DFT-HSE06 run on marcasite-type RuP₂ finished: ν of the strongest IR band at the HSE06 level = 282 cm-1, IR intensity of the strongest mode (HSE06) = 1138 km/mol per formula unit, volume-normalised total infrared band strength at the HSE06 level = 58.15 km/mol per Å³, HSE06-calculated ratio of the strongest infrared line's strength to the summed strength of all lines = 46 %, ω_max(Γ) in HSE06 without LO-TO splitting = 522 cm-1